Simulation summary

compound; space group; case; method; result
TlCu3O2; P-3m1; -; r²SCAN+rVV10; "crystallographic density Dx 7.79 g/cm3; atomization energy per atom 3.91 eV per atom"
orthorhombic germanium(II) sulfide (100) surface; -; -; r²SCAN+rVV10; surface formation energy 0.25 J/m^2
Si: the Si(001) surface with 1 Al and 2 O added, structure 8b07bf; -; -; r2SCAN meta-GGA; E − E_start -2.42 eV
Pb2LaF7; C2/m; no spin; r2SCAN meta-GGA; crystallographic density Dx 6.97 g/cm3
Na2MoO4; I-42d; -; r2SCAN meta-GGA; "self-trapping energy of the electron polaron 0.98 eV; electron polaron level below the CBM 2.39 eV; energy level below the CBM of an electron self-trapped on Mo 2.39 eV"
tantalum vanadium oxide (TaVO5); Pnma, no. 62; -; r2SCAN meta-GGA; "crystallographic density Dx 4.50 g/cm3; E_compound − E_competing phases -39 meV atom⁻¹; atomization energy per atom 6.67 eV per atom"
lead zirconium molybdenum sulfide (PbZrMo2S6); P63/m, no. 176; -; r2SCAN meta-GGA; "crystallographic density Dx 5.18 g/cm3; atomization energy per atom 4.85 eV per atom"
Pd2CuAg5 intermetallic; I4mm, no. 107; -; HSE06 hybrid DFT; theoretical band-gap energy 0.00 eV